First-principles data

Within PBEsol+DMFT, In2CrTeO8 in Cmmm, #65 is found to have a long-time d-shell moment in the paramagnet (maximum over sites) of 2.049 μB and a max. instantaneous d moment of 2.376 μB. Hf6ZrTiAs2 in P4/mmm was studied in PBEsol+DMFT, where its long-time d-shell moment in the paramagnet (maximum over sites) equals 0.252 μB, its max. instantaneous d moment equals 1.639 μB and its quasiparticle mass renormalisation equals 1.037. Within PBEsol+DMFT, TiRhCoGe in R3m, #160 (+1.6% biaxial strain in (0001), no Poisson relaxation) is found to have a long-time d-shell moment in the paramagnet (maximum over sites) of 1.083 μB and a max. instantaneous d moment of 1.601 μB. Within PBEsol+DMFT, Cr2Rh3 in I4/mmm (+4.5% shear strain between [110] and [001]) is found to have a long-time d-shell moment in the paramagnet (maximum over sites) of 0.644 μB, a max. instantaneous d moment of 2.210 μB and a quasiparticle mass renormalisation of 1.485. Within PBEsol+DMFT, SiCoGe in Pnma, #62 ([010] axis strained uniaxially by -2%) is found to have a long-time d-shell moment in the paramagnet (maximum over sites) of 0.134 μB, a max. instantaneous d moment of 1.334 μB and a quasiparticle mass renormalisation of 1.252. MnMoP2 in P63/mmc, #194 was studied in PBEsol+DMFT, where its long-time d-shell moment in the paramagnet (maximum over sites) equals 1.835 μB, its max. instantaneous d moment equals 2.525 μB and its quasiparticle mass renormalisation equals 4.272. Within PBEsol+DMFT, SrTi2HfO6 in P-6m2, #187 is found to have a long-time d-shell moment in the paramagnet (maximum over sites) of 0.873 μB and a max. instantaneous d moment of 1.304 μB. Ca2MnS3 in C2/m, #12 (at a pressure of 6 GPa) was studied in PBEsol+DMFT, where its long-time d-shell moment in the paramagnet (maximum over sites) equals 4.753 μB and its max. instantaneous d moment equals 4.779 μB.